{"compound": "nitrogen substituting for oxygen together with added fluorine near the amorphous HfO2/amorphous In2O3 interface", "system": "a-In2O3 side of interface 1, d = 0.6 Å", "method": "r²SCAN", "remark": "one site in one model; one charge is only metastable; the glass itself may hold the carrier; its depth differs with its charge; the same calculation in HSE06 missed its lab check", "E(-1/-2) − E_V, with E_V of amorphous In2O3 [eV]": 1.68}